DFT results

Compound & Symmetry & Case & Functional & Remark & Computed energy band gap [eV] & experimental value \\
\hline
C12H4N4S3 & Pna21 & at 4.5 GPa & LDA & - & 1.00 & - \\
YScAu2Cd2 & P4/mmm & +3% biaxial strain in the (110) plane & AM05 & - & 0.00 & - \\
SrMg₂P₂O₈ & P3̄ & - & DSH & - & 9.41 & - \\
MgCdZnSe3 & P63mc & - & BLYP & - & 1.01 & - \\
hcp Y & - & - & PBEsol & - & 0.00 & band gap = 0 eV (α, a metal, no gap) \\
Hf₂MoCd & P4/mmm & - & HSE12s & - & 0.00 & - \\
AgCuHgSnSe4 & Aem2 & - & HSEsol & - & 0.00 & - \\
CeNi₂In & Fm3̄m & - & AM05 & - & 0.00 & - \\
Sr₂CaGa₂As₄ & C2/m & - & HSE06 & - & 0.40 & - \\
Mo₃Ni₂AgAl₁₅ & Cm & - & HSE06 & doubtful: the cell isn't fully relaxed & 0.00 & - \\
MgGa₂SiAs₄ & Ama2 & - & GW (G₀W₀@r2SCAN) & - & 0.92 & - \\
Sr2Ca2Ga3GeN4 & Pm & - & HSE06 & - & 0.00 & - \\
Na3AlF6 & I4/mmm & at 15 GPa & MS-PBEl & - & 6.54 & - \\
ordered Ga₀.₅Al₀.₅BAs₂ & Amm2 & - & r2SCAN+D4 & - & 0.88 & - \\
TiMnV₄Mo₂ & Pmmn & - & PBEsol & - & 0.00 & - \\
BeCd₃S₄ & I4̄2m & - & mBJ & - & 3.03 & - \\